RbK₂GeF₈ in P2/m by DFT-r2SCAN -> magnetic moment 0.00 Bohr magnetons per atom
TiNbMn₄ in R3m by DFT-r2SCAN -> magnetic moment 0.67 Bohr magnetons per atom